Calculated properties

formula  method  remark  relative energy (fluorite-type polymorph taken as zero) [meV per atom]
rutile VO2  TPSS  doubtful: it includes the strain energy of another functional's geometry  -270.4
tetragonal HfO2  DFT-r2SCAN  -  -33.41